Calculated properties

We ran r²SCAN on ScSbO4 (No. 13) and found that its ε∞ (r2SCAN) is 4.18.
We ran r²SCAN on CuCdBS3 (No. 9) and found that its ε∞ (r2SCAN) is 6.79.
We ran r²SCAN on KGeB3 (R-3m) and found that its ε∞ (r2SCAN) is 7.49.
When MgBeGeSiN4 (No. 7) is calculated with r²SCAN, the ε∞ (r2SCAN) is 4.51.
We ran r²SCAN on LiBe2GaSe4 (No. 31) and found that its ε∞ (r2SCAN) is 5.62.
We ran r²SCAN on Cs2MnAl(CN)6 (No. 225) and found that its ε∞ (r2SCAN) is 3.56.
We ran r²SCAN on As2Se3 (arsenic triselenide) (No. 12) and found that its ε∞ (r2SCAN) is 17.48. When As2Se3 (phase not stated) is measured, the electronic permittivity is 10.5 (along a, 300 K).
When WO3 (tungsten trioxide) (No. 157) is calculated with r²SCAN, the ε∞ (r2SCAN) is 4.74. When WO3 (P21/c) is measured, the electronic permittivity is 5 (300 K).
When grumiplucite (Bi2HgS4) (No. 12) is calculated with r²SCAN, the ε∞ (r2SCAN) is 9.80.
When YFe3RhAs12 (No. 11) is calculated with r²SCAN, the ε∞ (r2SCAN) is 25.22.
When InGa3O6 (No. 8) is calculated with r²SCAN, the ε∞ (r2SCAN) is 3.88.
We ran r²SCAN on LaAlF6 (R-3m) and found that its ε∞ (r2SCAN) is 2.49.
We ran r²SCAN on BaYbFe6Pt2Sb24 (R-3) and found that its ε∞ (r2SCAN) is 28.92.
When wurtzite zinc sulfide is calculated with r²SCAN, the ε∞ (r2SCAN) is 5.38. Measurements on ZnS (phase not stated) find an electronic permittivity of 5.07 (300 K).
When CuBe2GaTe4 (No. 82) is calculated with r²SCAN, the ε∞ (r2SCAN) is 8.65.
When BaSrY2Al2Ti2O12 (No. 8) is calculated with r²SCAN, the ε∞ (r2SCAN) is 4.78.
We ran r²SCAN on half-Heusler LiMgP (No. 216) and found that its ε∞ (r2SCAN) is 6.17.
When diopside (calcium magnesium metasilicate) is calculated with r²SCAN, the ε∞ (r2SCAN) is 2.85.
When InO (indium monoxide) (No. 139) is calculated with r²SCAN, the ε∞ (r2SCAN) is 5.18.
We ran r²SCAN on BeAl2SiN4 (No. 7) and found that its ε∞ (r2SCAN) is 4.23.
We ran r²SCAN on K6MgBr8 (Fm-3m) and found that its ε∞ (r2SCAN) is 2.41.
We ran r²SCAN on MgB4 (magnesium tetraboride) (No. 62) and found that its ε∞ (r2SCAN) is 10.56.
When MgZn2P2 (P-3m1) is calculated with r²SCAN, the ε∞ (r2SCAN) is 10.59.
When RuN3Cl2 (No. 2) is calculated with r²SCAN, the ε∞ (r2SCAN) is 4.16.
We ran r²SCAN on Mg3W3Si4O10S6F2 (No. 8) and found that its ε∞ (r2SCAN) is 5.31.
When alpha-sodium aluminate is calculated with r²SCAN, the ε∞ (r2SCAN) is 2.79.
When Tl3VO4 (thallium(I) orthovanadate) (No. 44) is calculated with r²SCAN, the ε∞ (r2SCAN) is 5.49.
When Si2(CN2)N2 (No. 41) is calculated with r²SCAN, the ε∞ (r2SCAN) is 3.35.
We ran r²SCAN on Zn4B6O13 (No. 217) and found that its ε∞ (r2SCAN) is 3.11.
When MgBe13Te14 (No. 143) is calculated with r²SCAN, the ε∞ (r2SCAN) is 6.72.
We ran r²SCAN on KVMoO6 (No. 9) and found that its ε∞ (r2SCAN) is 4.52.
When BeI2 (beryllium iodide) (No. 33) is calculated with r²SCAN, the ε∞ (r2SCAN) is 3.89.